Calculated properties

We ran HSE06 on C28H22CuN4O6 (P-1) and found that its calculated bandgap energy is 2.54 eV.

We ran r2SCAN on HfNbCu2Si4 (P4mm) and found that its interband imaginary permittivity ε″ at 3 eV is 19 and its interband imaginary permittivity ε″ at 5 eV is 13.

We ran r2SCAN on Zr2Nb3Ga4 (P21/c) and found that its plasma frequency ωp is 2.27 eV, its √⟨v_F²⟩ is 2.48 ×10⁵ m/s, its ρλ is 25.9 ×10⁻¹⁶ Ω m², its minimum unscreened plasma frequency is 1.90 eV, its highest plasma frequency ωp in any direction is 2.56 eV and its figure of merit ρλ along the optimal transport axis is 20.2 ×10⁻¹⁶ Ω m².

When monoclinic Mg3Sc2UN6 (C2/m) is calculated with r2SCAN, the electron effective mass m* is 4.70 m₀.

When tetragonal FeWO4Cl (P4/nmm) is calculated with r²SCAN+U+rVV10 shifted to the HSE06 gap, the direct-transition absorption onset at α = 1 × 10⁴ cm⁻¹ is 3.67 eV, the calculated blueshift of the absorption onset from the bandgap is 0.05 eV, the direct-transition absorption onset at α = 10 × 10⁴ cm⁻¹ is 3.87 eV, the direct-transition absorption coefficient α(589 nm) is 0.00 per μm and the limiting efficiency of a 0.5-micrometre-thick solar cell based on the direct absorption spectrum is 0.7 %.

We ran r2SCAN on tetragonal LaMg2Sn2 (I4/mmm) and found that its G is 22.5 GPa, its Young's modulus (Y) is 59.2 GPa, its Poisson ratio (ν) is 0.32, its ρ_calc is 5.27 g/cm³, its incompressibility K is 53.5 GPa and its A^U is 0.41.

When AgHg4F10 (C2/m) is calculated with r2SCAN, the net spin moment is 0.00 Bohr magnetons per atom.

We ran r2SCAN on orthorhombic Pt5Ga (Cmmm) and found that its lightness in the CIE L*a*b* color space is 85, its a* (CIELAB colour) is -1, its CIELAB yellow-blue coordinate b* is 2 and its CIELAB chroma C* is 2.